Ru2SbP (Pmn21) | r2SCAN | maximum local magnetic moment 0.37 μB | magnetisation μ$_{0M}$ 0.00 T | absolute value of the spin polarization at E$_{F}$ 0.0 %
ZrScTlS$_{6}$ (C2/m, No. 12) | HSE06 | theoretical electronic band gap 1.35 eV
AuGd (Pm$\bar{3}$m, No. 221) | PBE | D$_{calc}$ 12.13 g/cm^3 | signed distance to the hull of all other phases (positive above) 26 meV per atom | cohesive energy (E$_{coh}$) 4.21 eV per atom | electronic DOS g(E$_{F}$) 0.73 per eV per atom
HeCoF$_{3}$ (P4/mbm, No. 127) | r2SCAN+U | D$_{calc}$ 3.57 g/cm^3 | signed distance to the hull of all other phases (positive above) 24 meV per atom